DFT results

amorphous InGaZnO4 (a-InGaZnO4), O atom (bonded to 1 In and 3 Ga; 3.44 Å from the defect) at interstitial H (charge -1; as a hydroxyl; nearest metals Ga at 2.3 Å, Ga at 2.4 Å, Ga at 2.7 Å, Zn at 2.7 Å and Zn at 2.7 Å) by HSE06 on r²SCAN geometries (remark: such values missed their lab check; a learned potential made the glass; the structure isn't a minimum in HSE06; it may ionize in a larger cell; metals trap two of the electrons, and in HSE06 such forms are almost never as stable as charge +1; includes a lasting rearrangement of the glass) => C_Q(¹⁷O) -3.90 MHz